Computed values

Task: estimate the r2SCAN+rVV10 result for 1T-NbSe₂.
Answer: mean interband ε2 from 800 to 2500 nm 15

Task: estimate the r²SCAN result for Ta₆NiGa₂ [P6̄2m, #189].
Answer: mean interband ε2 from 800 to 2500 nm 36

Q: What does r²SCAN give for Sc₂SbO [Pmmn, #59]?
A: The mean interband ε2 from 800 to 2500 nm is 11.

Task: estimate the r²SCAN result for Ni₂AuAl₂ [P4/mbm, #127].
Answer: mean interband ε2 from 800 to 2500 nm 20

Task: estimate the r²SCAN result for BaAu₄Al₈Si [P4mm, #99].
Answer: mean interband ε2 from 800 to 2500 nm 40

Q: What does r2SCAN+rVV10 give for BiGeTe₃ [P2₁/m, #11]?
A: The mean interband ε2 from 800 to 2500 nm is 17.

Q: What does r²SCAN give for SrCuP₂ [Cmcm, #63]?
A: The mean interband ε2 from 800 to 2500 nm is 11.

Task: estimate the r²SCAN result for Cu₅Au₅Al₂ [C2/m, #12].
Answer: mean interband ε2 from 800 to 2500 nm 35

Task: estimate the r2SCAN+rVV10 result for SrLa₄Y₃Se₈ [R3̄m, #166].
Answer: mean interband ε2 from 800 to 2500 nm 4.5

Task: estimate the r²SCAN result for CaFe₄As₃ [Pnma, #62].
Answer: mean interband ε2 from 800 to 2500 nm 30

Task: estimate the r²SCAN result for MgTiRhZn [P4mm].
Answer: mean interband ε2 from 800 to 2500 nm 29

Task: estimate the r²SCAN result for Ca₂ZnGe₃ [P6₃/mmc, #194].
Answer: mean interband ε2 from 800 to 2500 nm 8.5